DFT results

When Ta$_{2}$MnFeRu$_{4}$ in #139 is calculated with DFT-HSE06, the DOS within ~0.4 eV of E$_{F}$ is 0.260 states/eV per atom, the spin polarization ratio near the Fermi energy is 49.28 %, the maximum phonon frequency at Γ (simulation cell) is 282.8 1/cm and the highest spin moment of any atom is 4.150 μB. When KSnS$_{3}$ in #2 (-4.5% biaxial strain in the (001) plane, other dimensions held) is calculated with DFT-PBEsol, the total energy per atom referenced to zero strain is 18.30 meV per atom and the half-trace of the in-plane stress tensor (compression negative) is -2.622 GPa. When La$_{6}$LuScO$_{2}$ in #225 (+0.5% biaxial strain in the (001) plane) is calculated with DFT-r2SCAN, the volumetric mass density is 6.575 g/cm^3, the average nearest-neighbor distance is 2.787 Å, the minimum first-shell coordination distance d$_{min}$ of Lu is 3.640 Å, the maximum distance from Lu to its first-shell neighbors is 3.657 Å and the lattice strain perpendicular to the (001) planes is -0.435 %. We ran WC on GeSiC in #44 and found that its volume per atom is 14.2 A^3/atom. When Ti$_{2}$CuPd$_{5}$ in #139 is calculated with HSEsol, the DOS within ~0.2 eV of E$_{F}$ is 0.277 states/eV per atom, the spin polarization ratio near the Fermi energy is 79.79 % and the highest spin moment of any atom is 0.636 μB. When NbCo$_{2}$Cu in #225 (+0.75% biaxial strain in the (001) plane) is calculated with mBEEF, the volume per atom is 12.1 A^3/atom. We ran Stillinger-Weber (force field) on CdHg$_{4}$SeTe$_{4}$ in #160 (+4.5% biaxial strain in the (11-20) plane) and found that its lowest optical-branch frequency at the BZ center (negative for an imaginary mode) is 22.73 1/cm. When ZnAl$_{2}$Te$_{4}$ in #111 is calculated with DFT-r2SCAN, the a is 5.945 Å, the unit-cell parameter c is 6.100 Å, the volumetric mass density is 4.850 g/cm^3 and the average nearest-neighbor distance is 2.647 Å. In the lab, ZnAl2Te4 (chalcopyrite type, I-4) shows a density of 4.91 g/cm³ (experimental density). We ran r2SCAN+rVV10 on NiPt$_{2}$Pd in #123 and found that its volume per atom is 14.0 A^3/atom. When ordered GeSe$_{0.75}$Te$_{0.25}$ in #65 is calculated with DFT (LDA), the calculated E$_{g}$ is 0.00 eV. When BaFe$_{2}$P$_{2}$ in #139 is calculated with DFT-PBEsol, the DOS within ~0.4 eV of E$_{F}$ is 0.602 states/eV per atom, the Hill-averaged shear modulus G$_{H}$ is 62.24 GPa, the E$_{Hill}$ is 154.5 GPa, the elastic tensor component C$_{11}$ is 206.1 GPa, the elastic tensor component C$_{12}$ is 68.68 GPa and the elastic tensor component C$_{13}$ is 65.25 GPa. We ran MACE-MPA-0 (machine-learned potential) on Nb$_{6}$RhNi in #200 and found that its volume per atom is 16.8 A^3/atom. When HfPdNiCu in #47 is calculated with PET-OMat-S (machine-learned potential), the volume per atom is 14.6 A^3/atom. When Zn$_{3}$WN$_{4}$ in #121 (-2% biaxial strain in the (100) plane) is calculated with DFT-r2SCAN, the volume per atom is 12.0 A^3/atom. We ran HSE03 on Ti$_{2}$TaPd$_{3}$Ge$_{3}$ in #38 and found that its DOS within ~0.2 eV of E$_{F}$ is 0.373 states/eV per atom. When MnCoPtAl in F-43m is calculated with DFT-PBEsol, the bulk modulus is 204 GPa. We ran r2SCAN+SOC on SrCuTeF in P4/nmm (+2.4% uniaxial strain along [100], other dimensions held) and found that its total energy per atom referenced to zero strain is 4.080 meV per atom and its uniaxial stress (tension positive) is 2.569 GPa. We ran DFT (LDA) on NiCuIn4 in P4/mmm and found that its calculated E$_{g}$ is 0.00 eV. When Ag$_{3}$Cu$_{2}$In in #187 is calculated with DFT-PBEsol, the enthalpy of formation is 0.13 eV per atom. We ran DFT-r2SCAN on BaCa$_{2}$S$_{3}$ in #71 and found that its volume per atom is 26.6 A^3/atom. We ran DFT-HSE06 on Cd3Hg3S2Se4 in P3m1 and found that its calculated E$_{g}$ is 0.61 eV. When ZrTiAg$_{2}$Cu$_{2}$In$_{2}$ in #115 is calculated with DFT-PBEsol (remark: without LO-TO splitting), the highest-frequency Γ mode without LO–TO splitting is 220 1/cm. We ran DFT-PBEsol on AgCuGa$_{2}$S$_{2}$Te$_{2}$ in #5 and found that its CBM effective mass is 0.06 m₀. We ran DFT-r2SCAN on AgAlSiO$_{4}$ in #82 and found that its CBM effective mass is 0.46 m₀.